According to CCSD(T)//ωB97X-D3(BJ), the gas-phase dissociation C6H5Br → C6H4Br (SMILES Brc1[c]cccc1) + H (parent molecule: bromobenzene) (remark: not checked against measurements) has a bond dissociation energy at 0 K of 4.86 eV.

At the r2SCAN-D4//ωB97X-D3(BJ) level, homolytic cleavage of the Hf–H bond in gaseous HfH (remark: not checked against measurements; an atom's spin-orbit lowering may be too small) shows a bond dissociation energy at 0 K of 2.80 eV.

At the r2SCAN-D4//ωB97X-D3(BJ) level, the gas-phase dissociation SiCpH3 → SiCpH2 + H (remark: not checked against measurements) shows a bond dissociation energy at 0 K of 3.68 eV.

According to r2SCAN-D4//ωB97X-D3(BJ), the gas-phase dissociation Si(O)HBr → SiHBr + O (remark: not checked against measurements) has a bond dissociation energy at 0 K of 6.17 eV.

At the B2GP-PLYP-D3(BJ)//ωB97X-D3(BJ) level, HfCl₃(NH₂) → HfCl₂(NH₂) + Cl (gas phase) (remark: not checked against measurements) shows a bond dissociation energy at 0 K of 5.30 eV.

According to r2SCAN-D4//ωB97X-D3(BJ), the gas-phase dissociation Mg(NEt2)(OH) → Mg(OH) + NEt2 (remark: not checked against measurements) has a bond dissociation energy at 0 K of 2.72 eV.

At the r2SCAN-D4//ωB97X-D3(BJ) level, IrF₄ → IrF₃ + F (gas phase) (remark: not checked against measurements) shows a bond dissociation energy at 0 K of 4.29 eV.

According to CCSD(T)//ωB97X-D3(BJ), the gas-phase dissociation Rh(O)H → RhH + O (remark: not checked against measurements; some of this molecule's thresholds have a large triples correction) has a bond dissociation energy at 0 K of 3.83 eV.

At the B2GP-PLYP-D3(BJ)//ωB97X-D3(BJ) level, the gas-phase dissociation AsH(vinyl) → As(vinyl) + H (remark: not checked against measurements) shows a bond dissociation energy at 0 K of 2.84 eV.

According to B2GP-PLYP-D3(BJ)//ωB97X-D3(BJ), the gas-phase dissociation Al(vinyl)Cl → Al(vinyl) + Cl (remark: not checked against measurements) has a bond dissociation energy at 0 K of 3.58 eV.

According to B2GP-PLYP-D3(BJ)//ωB97X-D3(BJ), the gas-phase dissociation InMe(acac) → In(acac) + CH3 (acac: acetylacetonato) (remark: not checked against measurements) has a bond dissociation energy at 0 K of 0.61 eV.

According to r2SCAN-D4//ωB97X-D3(BJ), the gas-phase dissociation GeHEt → GeH + C2H5 (remark: not checked against measurements) has a bond dissociation energy at 0 K of 2.32 eV.

According to PBE0-D3(BJ)//ωB97X-D3(BJ), HOI → IO + H (gas phase) (remark: not checked against measurements) has a bond dissociation energy at 0 K of 3.97 eV.

According to PBE0-D3(BJ)//ωB97X-D3(BJ), MnOCl → MnO + Cl (gas phase) (remark: not checked against measurements) has a bond dissociation energy at 0 K of 3.72 eV.

At the B2GP-PLYP-D3(BJ)//ωB97X-D3(BJ) level, the gas-phase dissociation GeH3(tBu) → GeH2(tBu) + H (remark: not checked against measurements) shows a bond dissociation energy at 0 K of 3.52 eV.

According to PBE0-D3(BJ)//ωB97X-D3(BJ), the gas-phase dissociation TeH(NMe2) → Te(NMe2) + H (remark: not checked against measurements) has a bond dissociation energy at 0 K of 2.41 eV.